Calculated properties

We ran MS2 on Hf2TiVTa4Ge4 (space group Amm2) (remark: doubtful: it includes the strain energy of another functional's geometry) and found that its E_mix (ref. HfTiTa₂Ge₂ and HfVTa₂Ge₂, both I4mm) is -0.388 meV per atom.